Simulation summary

[PET-OMat-S (machine-learned potential)] CrCo5Al4 (P4/mmm): volume = 12 Å³/atom
[r²SCAN+D3(BJ)] MgZn₂S₂Se(100) surface (No. 44), 7.8 Å film: surface energy = 0.6 J/m2
[HSE06] intermetallic Mg₅Pt₆Al (No. 71), neutral point defect Pt_Mg (site 2 of 3), 24-atom cell, from the pure elements (remark: doubtful: it includes the strain energy of another functional's geometry): formation energy = 1.4 eV
[HSE03] KCaBrI₂(010) surface (No. 11), 6.9 Å film: calculated band gap = 4.2 eV